Q: What does BEEF-vdW give for the (10-10) facet of Ru<sub>3</sub>CuAl<sub>2</sub> [#164] (7.3 Å thick film)?
A: The work function is 4.9 eV.

Task: estimate the PET-MAD-S 1.6 (machine-learned potential) result for Ca2LaZn3 [P4/mmm].
Answer: shear modulus (Hill average) 21.68 GPa, Young's modulus (Hill average) 54.58 GPa, elastic constant C11 55.16 GPa, elastic constant C12 27.09 GPa, elastic constant C13 28.27 GPa and elastic constant C33 62.48 GPa

Q: What does r²SCAN give for neutral Pt on the Rh site in Y<sub>2</sub>RhPt<sub>5</sub> [#55] (periodic cell with 32 atoms)?
A: The density of states within about 0.4 eV of the Fermi level is 0.721 states/eV per atom.

Task: estimate the GGA-PBEsol result for the (10-10) facet of RuCo<sub>3</sub> [#164] (4.4 Å thick film).
Answer: calculated band gap 0.0 eV